Ba2YFe4O8 in Cmmm / PBE+U / largest local spin magnetic moment μ_spin: 4.040 Bohr magnetons
Ca2PbMnO6 in I4/m, #87 / PBE / largest local spin magnetic moment μ_spin: 2.865 Bohr magnetons
Na4Cr6TlO12 in P-1 / PBE+U / largest local spin magnetic moment μ_spin: 2.970 Bohr magnetons
CdMnTe2 in Cm / LDA / largest local spin magnetic moment μ_spin: 4.026 Bohr magnetons
SbFeO3 in R3c / PBEsol / largest local spin magnetic moment μ_spin: 3.444 Bohr magnetons
Eu10Ru6Zn3Al in R3 / PBE+U / largest local spin magnetic moment μ_spin: 6.790 Bohr magnetons
Cu3Co3WO8 in R-3m / r2SCAN / largest local spin magnetic moment μ_spin: 2.620 Bohr magnetons
Co5Zn3Ge2 in Cmcm, #63 / PBE / largest local spin magnetic moment μ_spin: 1.010 Bohr magnetons
FeAlF5 in Immm, +2.25% uniaxial strain along [010], other dimensions held / vdW-DF2 / largest local spin magnetic moment μ_spin: 3.699 Bohr magnetons / strain-induced change in total energy: 2.556 meV/atom / uniaxial stress σ (positive in tension): 2.878 GPa
Mg4MnO5 in R-3m, #166, [0001] axis strained uniaxially by +0.8% / PBE / largest local spin magnetic moment μ_spin: 4.435 Bohr magnetons / strain-induced change in total energy: 0.529 meV/atom / uniaxial stress σ (positive in tension): 2.361 GPa
NbTi2SnO8 in Imm2 / WC / largest local spin magnetic moment μ_spin: 0.000 Bohr magnetons
V3WO8 in P1, on the lattice of Hf3WO8 / PBE / largest local spin magnetic moment μ_spin: 1.418 Bohr magnetons
Li5VO5 in C2/c, #15 / PBE+U / largest local spin magnetic moment μ_spin: 0.000 Bohr magnetons
YNiBi in F-43m, #216, keeping the YPtBi lattice / LDA (VWN) / largest local spin magnetic moment μ_spin: 0.000 Bohr magnetons
Ag4Mn2O5 in Fddd / PBE+U / largest local spin magnetic moment μ_spin: 3.860 Bohr magnetons
MgAu2CrF7 in Imma / PBE+U / largest local spin magnetic moment μ_spin: 2.910 Bohr magnetons
TiCoCuNi in P4mm, #99 / LDA / largest local spin magnetic moment μ_spin: 0.000 Bohr magnetons
In6Mn2PtO8 in Fm-3m, #225 / PBE+U / largest local spin magnetic moment μ_spin: 4.550 Bohr magnetons
ordered Ba0.5Ca0.5MnO3 in P-6m2, #187 / PBE / largest local spin magnetic moment μ_spin: 2.718 Bohr magnetons
Mg3FeSi2O8 in Pmc21, #26, [010] axis strained uniaxially by +1.5% / r2SCAN / largest local spin magnetic moment μ_spin: 3.658 Bohr magnetons / strain-induced change in total energy: 1.859 meV/atom / uniaxial stress σ (positive in tension): 4.055 GPa
praseodymium oxychloride in P4/nmm, #129 / PBEsol / largest local spin magnetic moment μ_spin: 1.903 Bohr magnetons
LaTi2AlO6 in Pmn21 / r2SCAN / largest local spin magnetic moment μ_spin: 0.815 Bohr magnetons
Sr2RuSnO6 in I4/m, #87 / r2SCAN / largest local spin magnetic moment μ_spin: 1.500 Bohr magnetons
Li3MgNi4O8 in R-3m, #166 / PBE+U / largest local spin magnetic moment μ_spin: 1.760 Bohr magnetons